First-principles data

compound  symmetry  method  result
BaMnMo2O8  R-3  r2SCAN+U  electrons per atom (filled shells, Ba 5p) 5.9; band centre from the valence band top (filled shells, Ba 5p) -12.13 eV; electrons per atom (filled shells, Mn 3d) 5.1; band centre from the valence band top (filled shells, Mn 3d) -2.06 eV; electrons per atom (filled shells, Mo 4d) 3.4; band centre from the valence band top (filled shells, Mo 4d) -5.04 eV
RhPd₄In₅  #123  DFT-r2SCAN  resistivity times mean free path along worst axis 13.0 ×10⁻¹⁶ Ω m²; spin polarisation of current 6 %
Ti₃SeBr₄Cl₃  #143  r2SCAN+U+rVV10  mean electron mass 12.00 m_e
C₅H₁₅Cl₂NPW  #2  r2SCAN+rVV10  shear modulus 5.3 GPa; Young's modulus 13.9 GPa; Poisson ratio 0.30; density 2.35 g/cm³; hydrostatic bulk modulus 11.6 GPa; universal anisotropy index 2.5
La₂Rh₅B₄  #69  DFT-r2SCAN  mean Bader charge (La) 1.55 e; mean Bader charge (Rh) -0.49 e; mean Bader charge (B) -0.17 e
Pd₂ScF₈  #12  DFT-r2SCAN  nearest neighbours (Pd–F) 1.94 Å; nearest neighbours (Sc–F) 2.01 Å
rhombohedral cesium germanium iodide  -  r2SCAN+rVV10  bulk modulus 14 GPa
K₂Zn₂BiSb  #187  r2SCAN+rVV10  energy above hull 4 meV/atom; cohesive energy 2.19 eV/atom; density 4.75 g/cm³; formation energy with spin-orbit coupling -0.419 eV/atom
Zr₆CoNi  #139  DFT-r2SCAN  site moments (Co) 1.50 μB; site moments (Ni) -0.38 μB
Ti2MnSi2  P4/mbm  DFT-r2SCAN  interband ε2 (0.5 eV) 44; interband ε2 (0.75 eV) 35; interband ε2 (1 eV) 33; interband ε2 (1.25 eV) 31; interband ε2 (1.5 eV) 26; interband ε2 (2 eV) 18
Y₃CmS₆  #11  DFT-r2SCAN  calculated band gap with spin-orbit coupling 1.47 eV
CaPtSn₂  #63  DFT-r2SCAN  electrons per atom (filled shells, Pt 5d) 9.1; band centre from the Fermi level (filled shells, Pt 5d) -3.84 eV; electrons per atom (filled shells, Sn 5s) 1.6; band centre from the Fermi level (filled shells, Sn 5s) -7.65 eV; electrons per atom (filled shells, Sn 5p) 3.0; band centre from the Fermi level (filled shells, Sn 5p) -3.39 eV
K₃Ta₃Si₂O₁₃  #189  DFT-r2SCAN  electron mass (in the ab plane) 12 m_e; electron mass (along c) 0.42 m_e
EuVSiO₅  #2  DFT-HSE06  calculated band gap 0.19 eV
FrEuZnTe₃  #63  r2SCAN+rVV10  states at Fermi level with spin-orbit coupling 0.60 per eV per atom
Pt₂TiS₆  #12  r2SCAN+rVV10  hole mass (at 7° from the normal to the ab plane) 0.88 m_e; hole mass (along b) 1.4 m_e; hole mass (at 7° from a) 4.2 m_e